{"compound": "hydroxylated α-cristobalite SiO2(101) (single silanols, 4.9 OH/nm²)", "system": "surface O atom (bonded to Si, and to Ga of the adsorbate; accepting an H bond from O; 0.4 Å below the adsorbate-free surface's top heavy atom) beside the adsorbed product of the step O-H* + GaEt3 → O-GaEt2* + C2H6, adsorbed at an areal density of 0.61/nm²", "method": "r2SCAN ΔSCF on r2SCAN+rVV10 geometries", "remark": "its lab check passed, but had no case like this; the product may have lower forms", "O 1s binding energy (referenced to the vacuum level of the adsorbate-free surface, calibrated to one measured line) [eV]": 536.37, "O 1s relative binding energy (substrate line set to zero) [eV]": -1.60, "initial-state contribution to the O 1s core-level shift relative to the substrate peak [eV]": -1.02, "final-state term of ΔE_B(O 1s) relative to the substrate peak [eV]": -0.58}